Simulation summary

Within optB86b-vdW on r²SCAN geometries, Si dissolved in titanium diboride (TiB2) (#191) (rich limits set by the pure elements or spontaneous vacancies, ignoring other compounds) (remark: not checked against measurements; may not be converged with the cell's size; this route is in doubt) is found to have an equilibrium activation energy of diffusion as an interstitial, from its most stable site (Ti-rich) of 9.82 eV and an equilibrium activation energy of diffusion as an interstitial, from its most stable site (B-rich) of 8.48 eV.
Within transition-state theory on HSE06-D3(BJ)//r²SCAN+rVV10, the reaction O-Mo(NtBu)2(NMe2)* → O-MoH(NtBu)2* + MeN=CH2 (β-hydride elimination; following O-H* + Mo(NtBu)2(NMe2)2 → O-Mo(NtBu)2(NMe2)* + HNMe2; the grafted Mo is bonded to one O of the surface) on α-cristobalite SiO2(101) with 4.9 single silanols per nm² (1.63 nm² cell) (remark: not checked against measurements; the products lie above the transition state) is found to have a log10 of the rate constant of crossing the barrier in s⁻¹ (100 °C) of -17.3, a log10 of the rate constant of crossing the barrier in s⁻¹ (200 °C) of -11.0, a log10 of the rate constant of crossing the barrier in s⁻¹ (300 °C) of -6.8 and a log10 of the rate constant of crossing the barrier in s⁻¹ (400 °C) of -3.9.
Within RPBE on r²SCAN geometries, a Ni-on-C substitution in tantalum hemicarbide (Ta2C) (#164) (remark: not checked against measurements) is found to have a solution energy (against bulk Ni and diamond) of 5.25 eV.
Within r2SCAN, magnesium- and titanium-codoped wurtzite AlN, with 4.17% and 4.17% of cation sites occupied, respectively (stress-free, one quasi-random Al44Mg2Ti2N48 cell) is found to have a longitudinal sound speed along c at open circuit of 10.73 km/s.
Within r²SCAN+rVV10//rev-vdW-DF2, the decomposition of chemisorbed or physisorbed AlH(CH3)2F to surface-bound Al(CH3)2F and H on Al/Ir-terminated IrAl(110) (remark: the same calculation in rev-vdW-DF2 missed its lab check; a bond is so stretched that an adsorbate may be little more than its pieces) is found to have an activation barrier from the adsorbed reactant of 0.16 eV.
The reaction Br* + H* → HBr(g) (recombinative desorption) at two neighbouring top atoms (Ge-Br and Ge-H) on H-covered Si(111) surface, apart from the reacting sites (1.15 nm² cell) was studied in r²SCAN+rVV10 (remark: not checked against measurements), where its reaction energy (to the separated products) equals 2.67 eV, its reaction energy (to the adsorbed products, before desorption) equals 2.38 eV and its desorption energy of the gaseous product equals 0.29 eV.
the reaction TaCp(CO)4* + H* → Ta(CO)4* + CpH* on Si-terminated TaSi2(10-12) was studied in rev-vdW-DF2 (remark: a lower path, on which other bonds change too, may exist; DFT didn't follow the whole path), where its Ta-C distance in the transition state (breaking bond) equals 2.39 Å, its C-H distance in the transition state (forming bond) equals 2.48 Å, its magnitude of the transition state's imaginary frequency (rigid slab) equals 52 cm-1, its net Bader charge on the adsorbate in the transition state equals -2.58 e and its zero-point correction to the forward barrier equals -0.04 eV.
An O atom (bonded to 1 In and 3 Zn; 3.50 Å from the defect) at an O vacancy (charge 0; the missing O was bonded to 2 In and 2 Zn; nearest metals Zn at 1.6 Å, In at 2.0 Å, Zn at 2.2 Å, In at 2.6 Å and Zn at 2.7 Å) in amorphous In-Zn mixed oxide with a molar In-to-Zn ratio of 1:3 was studied in r2SCAN (remark: such values missed their lab check; a learned potential made the glass; it may ionize in a larger cell), where its quadrupole coupling C_Q of ¹⁷O equals -2.59 MHz and its field-gradient asymmetry η equals 0.78.
Within r²SCAN+rVV10, an unsupported (01-12) slab of corundum-type α-Al2O3 (space group R-3c) containing 8 cation layers (indexed on a 4.8 × 4.8 × 13.0 Å cell, with 1 × (O replaced by NH) on each face per 24 Å² cell) (remark: not checked against measurements) is found to have a surface energy (mean of both faces, relative to the crystal and free NH3 and H2O at 0 K) of 2.98 J/m², an energy relative to the bulk α (corundum, R-3c) phase and free NH3 and H2O at 0 K of 564.9 meV per cation and an energy change from the bare film (per O replaced by NH, taking up NH3 and giving off H2O, negative if favorable) of 1.201 eV.
Within transition-state theory on RPBE//r²SCAN+rVV10, the reaction Te (adatom) + Si (top layer) → Te (top layer) + Si (adatom) (an adatom's exchange into the top layer) on clean Si(001)-(2×1) under −1.5% biaxial strain (2.29 nm² cell) (remark: not checked against measurements) is found to have a log10 of the rate constant of crossing the barrier in s⁻¹ (400 °C) of 0.1, a log10 of the rate constant of crossing the barrier in s⁻¹ (600 °C) of 3.1, a log10 of the rate constant of crossing the barrier in s⁻¹ (800 °C) of 4.9 and a log10 of the rate constant of crossing the barrier in s⁻¹ (1000 °C) of 6.2.
the (112)[1-10] symmetric tilt grain boundary in θ-CuAl2 was studied in r2SCAN (remark: not checked against measurements; a lower structure may exist), where its work of separation equals 2.27 J/m².
Within LAK with a full core hole on r²SCAN geometries, an O atom (neighbours Ga at 1.83 Å (which has 4 O), Ga at 1.85 Å (4 O), Ga at 2.05 Å (6 O)) in amorphous In-Ga-Zn-O (In:Ga:Zn = 1:3:6) (defect-free, quenched sample 3, 1 eV broadening, energy scale calibrated to ZnO's measured peak) (remark: not checked against measurements; a learned potential made the glass) is found to have a peak cross-section of the O K-edge absorption (1st of 2 peaks) of 1.15 Mb and a peak cross-section of the O K-edge absorption (2nd of 2 peaks) of 0.93 Mb.
Within PBEsol, the C interstitial at the Σ9 [1-10](114) symmetrical tilt boundary in bcc Mo (one C atom per 0.21 nm² of boundary, pulled along its normal at 0 K with the lateral lattice held, 36-site bicrystal 4.5 Å across at its narrowest with boundaries 14 Å apart, strain counted from the clean bicrystal's length, tension positive) is found to have a normal stress (at 18% strain) of 38.5 GPa and a normal stress (at 18.75% strain) of 38.9 GPa.
Within r2SCAN, S at the coherent interface of Ir(111) with Ru(0001) (substituting for Ir 0.5 Å from the interface plane, one solute atom per 0.77 nm², matched at 1:1 surface cells, rotated by 0°, Ru strained by 0.5% and 0.5%) (remark: not checked against measurements; an idealized interface, with no sites tried inside the Ru) is found to have a segregation energy from a substitutional site in bulk Ir (negative if bound) of -0.24 eV.
Within r²SCAN-D4//ωB97X-D3(BJ), the gas-phase dissociative ionization e⁻ + Hdmap → CH2NMe2⁺ + CH3CHOH + 2 e⁻ (parent molecule: 1-dimethylamino-2-propanol) is found to have a thermochemical threshold energy at 0 K of 8.67 eV.
Within rev-vdW-DF2//r²SCAN+rVV10, the reaction MoO2Cl2 → MoO2Cl* + Cl* at a full inhibitor layer of thiophene (bound by thiophene → C4H3S* + ½ H2; 3.9 per nm²), less one molecule per cell, on TiN(100) (clean surface) (1.78 nm² cell) (remark: not checked against measurements; its electronic state is in doubt; the inhibitors move aside, over an unknown barrier) is found to have a transition-state energy (relative to the separated reactants) of -2.91 eV, an activation barrier (from the adsorbed state) of 0.77 eV, a shift of the transition-state energy by the inhibitor (inhibited less uninhibited surface, each at its best site) of 0.34 eV and a reaction energy (from the separated reactants to the adsorbed products) of -3.30 eV.
Within PBE0-D3(BJ)//ωB97X-D3(BJ), the gas-phase ion-pair formation e⁻ + GeCl2(NMe3) → GeCl2⁻ + NMe3⁺ + e⁻ (remark: not checked against measurements) is found to have a thermochemical threshold energy at 0 K of 7.24 eV.
Within a collision-limit estimate on ωB97M(2)//PBE0-D3(BJ), the gas-phase reaction Sb(OH)3 → Sb(OH)2 + OH (remark: not checked against measurements) is found to have a log10 of an upper bound on the high-pressure rate constant in s⁻¹ (200 °C) of -24.2, a log10 of an upper bound on the high-pressure rate constant in s⁻¹ (300 °C) of -16.9 and a log10 of an upper bound on the high-pressure rate constant in s⁻¹ (400 °C) of -11.8.
the wurtzite polymorph of ZnO (stress-free) was studied in r2SCAN (remark: the same calculation in r2SCAN+rVV10 missed its lab check), where its optical permittivity perpendicular to c equals 4.34 and its optical permittivity along c equals 4.40.
Within HSE06, Co in an interstitial position in monoclinic hafnium dioxide (charge +1, spin 1, about Ci symmetry, nucleus: O with 1 Co at 2.00 Å and 3 Hf at 2.09 to 2.17 Å, 2.0 Å from the atom with the most spin, mean of 2 alike) is found to have a principal ¹⁷O hyperfine value (smallest in size) of -9.43 MHz, a principal ¹⁷O hyperfine value (middle in size) of -10.7 MHz, a principal ¹⁷O hyperfine value (largest in size) of -19.2 MHz and a core-polarization part of the isotropic ¹⁷O hyperfine coupling of 1.99 MHz.
Substitutional Sn on the Si site at the C core of the basal 30° Shockley partial dislocation in silicon carbide (SiC) (#186) (4H polytype, Burgers vector 1/3⟨1-100⟩, line along ⟨11-20⟩, glide plane (0001), core structure: glide set, with its core atoms paired along the line, one defect per 12.3 Å of line) was studied in r2SCAN (remark: not checked against measurements), where its transition level above the bulk valence band (0/-1, at the core) equals 1.55 eV.
Within LAK ΔSCF on r²SCAN geometries, the nearest metal to an H on metal at an O vacancy holding two H (charge 0) in a-InGaZnO4 obtained at a quenching rate of 3 K ps⁻¹ (remark: not checked against measurements; a learned potential made the glass) is found to have a core-level Zn 2p binding-energy shift (relative to its element's mean in the defect-free film, mean over 4 sites where that is Zn) of 0.07 eV, a core-level Zn 2p binding-energy shift (relative to its element's mean in the defect-free film, lowest of 4 sites where that is Zn) of -0.07 eV, a core-level Zn 2p binding-energy shift (relative to its element's mean in the defect-free film, highest of 4 sites where that is Zn) of 0.18 eV and a scatter (1σ) of the core-level Zn 2p binding-energy shift (over 4 sites where that is Zn) of 0.11 eV.
Within ωB97X-D3(BJ), gaseous GaCl(OiPr)⁻ (singlet, anion of: chloro(isopropoxo)gallium) is found to have a zero-point energy of 2.676 eV.
L12 TaRh3 (r2SCAN structure) was studied in r2SCAN, where its product ρλ of resistivity and mean free path (constant mean free path) equals 9.98 ×10⁻¹⁶ Ω m².